## PtPbAsO6 (P312), neutral As interstitial, 27-atom cell, from the pure elements
MACE-MPA-0 (machine-learned potential) results
defect formation energy: 0.04 eV

## RbSnCl3 (R-3), neutral Rb vacancy, 30-atom cell, from the pure elements
DFT-LDA results
remark: doubtful: it includes the strain energy of another functional's geometry
defect formation energy: 4.69 eV

## RhPd5 (101) (P4/mmm, No. 123), 10.6 Å thin film
r²SCAN results
electron work function: 4.81 eV

## Ti4CoCu3 (P4mm, No. 99), substitutional Mo impurity at the Ti site (Mo_Ti) (site 1 of 3), 1-in-16 replacement
GGA-PBEsol results
D(E) averaged from about 0.4 eV below to about 0.4 eV above EF: 0.810 states/eV per atom

## ZnBiInS4 (Imma, No. 74)
r²SCAN results
cell parameter a: 7.667 Å
cell length b: 7.771 Å
c lattice constant: 10.94 Å

## ordered SrS0.2Se0.8 (100) (I4/mmm, No. 139), 6.5 Å thin film
HSE results
surface energy γ: 0.83 J m-2

## Mg2Hg2Te3Se (Pm, No. 6)
GGA-PBEsol results
vL (polycrystal): 3.149 km s⁻¹
S-wave velocity of the polycrystalline material: 1.504 km s⁻¹
θD from elastic constants: 158.4 K

## Ba2NiSbO6 (I4/mmm)
r²SCAN results
D(E) averaged from about 0.4 eV below to about 0.4 eV above EF: 0.178 states/eV per atom

## PtZnCo7 (Imm2)
GGA-PBEsol results
mass per unit volume: 11.07 g/cm^3
average nearest-neighbor distance: 2.432 Å
cell parameter a: 3.548 Å
cell length b: 7.569 Å
c lattice constant: 7.522 Å
average distance between Zn and its 12 nearest neighbours: 2.541 Å

## Mg2ZnO3 (P4/mmm, No. 123), substitutional Cd impurity at the Zn site (Cd_Zn), 1-in-8 replacement
HSE results
remark: doubtful: it includes the strain energy of another functional's geometry
ΔE_sub: 1.65 eV

## Au5Cu3 (Cmmm, No. 65), substitutional Ni impurity at the Au site (Ni_Au) (site 1 of 3), 1-in-20 replacement
GGA-PBEsol results
D(E) averaged from about 0.4 eV below to about 0.4 eV above EF: 0.328 states/eV per atom

## BeGeSb2 (I-42d), (110) surface, 8.2 Å film
HSE results
IP: 4.96 eV